| Compound | Case | Theory | Remark | Shortest Si–Ru bond length between adsorbate and surface [Å] | Shortest H–Ru bond length between adsorbate and surface [Å] | max. Si-H bond length (adsorbate) [Å] | Longest Si–Si bond in the adsorbed species [Å] |
|---|---|---|---|---|---|---|---|
| SiH₃SiHSiH₃ on F-precovered (12.3 F/nm²) Ru/Si-terminated CsCl-type RuSi(110) | 0.97 nm² cell | rev-vdW-DF2 | the surface itself rearranges; the layer rearranges into a lower form than its reference; an adsorbed state may be short-lived; the layer has a lower arrangement that the search missed; may include a further rebuilding of the surface | 2.47 | 1.70 | 1.78 | 2.40 |